Calculated properties

crystal & case & theory & remark & result \\
\hline
a-Al2O3 with OH coverage of 7.2 nm⁻² & surface Al atom (bonded to 5 O, and to O of the adsorbate; 1.9 Å below the adsorbate-free surface's top heavy atom) beside intact adsorbed SiMe3(OEt), coverage 0.90 per nm² & r2SCAN ΔSCF on r2SCAN+rVV10 geometries & its lab check passed, but had no case like this; one small patch, and a learned potential made the glass; the surface is metastable, as it has a lower form; its calibration, in a metal, may not carry over & core-level Al 2p3/2 binding energy (from the vacuum level of the adsorbate-free surface, calibrated to one measured line) 79.97 eV \\
pristine RuAl(110) & surface Al atom (bonded to 6 Ru and 2 Al, and to O of the adsorbate; level with the adsorbate-free surface's top heavy atom; one of 2 alike) beside reacted RuO4 (split into O2Ru (on Al and Ru) and 2 × O (on Al and Ru)), coverage 1.00 per nm² & r2SCAN ΔSCF on r2SCAN+rVV10 geometries & its lab check passed, but had no case like this; its calibration, in a metal, may not carry over; other products may be lower & core-level Al 2p3/2 binding energy (from the Fermi level, calibrated to one measured line) 71.98 eV \\
AlN(0001), with NH2 on three in four of the top Al atoms and NH3 on the rest & surface Al atom (bonded to 3 N, and to F of the adsorbate; 1.9 Å below the adsorbate-free surface's top heavy atom) beside reacted XeF2 (split into Xe (with no bond to the surface), F (with no bond to the surface) and F (on Al)), coverage 1.00 per nm² & HSE06 ΔSCF on r2SCAN+rVV10 geometries & its lab check passed, but had no case like this; the slab has an unscreened polarization field; the slab's own field lowers the top's lines by roughly 0.55 eV against the substrate's; its calibration, in a metal, may not carry over; other products may be lower & core-level Al 2p3/2 binding energy (from the vacuum level of the adsorbate-free surface, calibrated to one measured line) 77.29 eV \\
bare NiAl(110) & surface Al atom (bonded to 6 Ni and 2 Al, and to F of the adsorbate; 0.2 Å above the adsorbate-free surface's top heavy atom; one of 2 alike) beside intact adsorbed TaF5, coverage 1.08 per nm² & RPBE ΔSCF on r2SCAN+rVV10 geometries & its lab check passed, but had no case like this; its calibration, in a metal, may not carry over & core-level Al 2p3/2 binding energy (from the Fermi level, calibrated to one measured line) 72.99 eV \\